Computed values

F_ad on free-standing ML 2H-WTe2 by r²SCAN+rVV10 (remark: not checked against measurements) → binding energy of the free neutral atom to the sheet (positive if bound) 2.21 eV
2% biaxially compression-strained free-standing 2H-WSe2 monolayer carrying a single Cl adatom by HSE06 (remark: not checked against measurements) → binding energy of the free neutral atom to the sheet (positive if bound) 0.67 eV
an adatom of H on free-standing monolayer WSi2N4 by r²SCAN+rVV10 (remark: not checked against measurements) → binding energy of the free neutral atom to the sheet (positive if bound) 0.76 eV
Ga_ad on free-standing ML 2H-MoS2 by r²SCAN+rVV10 (remark: depends on the cell's size; a carrier spreads over the cell; not checked against measurements) → binding energy of the free neutral atom to the sheet (positive if bound) 1.51 eV